Calculated properties

one H2O molecule on free-standing graphene with a divacancy whose 4 rim atoms are replaced by O by rev-vdW-DF2 on r2SCAN+rVV10 geometries (remark: r2SCAN+rVV10 missed its lab check on the few such cases measured; partly strain, at r2SCAN+rVV10's lattice constant) → energy at the translocation transition state relative to the isolated gas species and membrane 4.00 eV, diffusion barrier through the sheet, starting from the physisorption site 4.23 eV